formula	system	theory	remark	result
low-density a-InGaZnO$_4$ (ρ = 5.24 g/cm³)	In atom (bonded to 5 O; 3.32 Å from the defect) at an O vacancy (charge 0; the missing O was bonded to 2 Ga and 1 Zn; nearest metals Ga at 1.4 Å, Ga at 1.6 Å, Zn at 2.2 Å, Ga at 3.3 Å and In at 3.3 Å)	r²SCAN	such values missed their lab check, which had only other elements; a learned potential made the glass	nuclear quadrupole interaction constant C_Q(¹¹⁵In) 256 MHz; η (EFG) 0.85
non-crystalline In–Ga–Zn oxide with [In]:[Ga]:[Zn] = 2:1:1	In atom (bonded to 6 O at 2.09 to 2.40 Å), sample 3, generated by quenching, no defect introduced	HSE06 on r2SCAN geometries	such values missed their lab check, which had only other elements; a learned potential made the glass	nuclear quadrupole interaction constant C_Q(¹¹⁵In) 255 MHz
am-In$_2$O$_3$	In atom (bonded to 5 O; 3.64 Å from the defect) at an O vacancy (charge +2; the missing O was bonded to 3 In; nearest metals In at 2.2 Å, In at 2.4 Å, In at 2.6 Å, In at 3.2 Å and In at 3.6 Å)	HSE06 on r2SCAN geometries	such values missed their lab check, which had only other elements; a learned potential made the glass	nuclear quadrupole interaction constant C_Q(¹¹⁵In) -245 MHz
non-crystalline In–Ga–Zn oxide with [In]:[Ga]:[Zn] = 3:1:2	In atom (with a share of the trapped electrons; neighbours O at 2.09, 2.23 and 2.27 Å; nearest metal In at 2.90 Å; 3.72 Å from the defect) at interstitial H (charge -1; as a hydroxyl; nearest metals Zn at 2.3 Å, Ga at 2.4 Å, Zn at 2.7 Å, In at 2.8 Å and Ga at 2.8 Å)	HSE06 on r2SCAN geometries	such values missed their lab check, which had only other elements; a learned potential made the glass; it may ionize in a larger cell; metals trap two of the electrons, and in HSE06 such forms are almost never as stable as charge +1; includes a lasting rearrangement of the glass	nuclear quadrupole interaction constant C_Q(¹¹⁵In) -305 MHz; η (EFG) 0.41